Simulation summary

crystal & symmetry & case & theory & result \\
\hline
Hf4Tl2C3 & R-3m & no spin & r2SCAN & mean atomic volume 16.5 Å3/atom \\
K6Li4Ba5Mg5H30 & P1, #1 & - & r2SCAN & B_0 31 GPa \\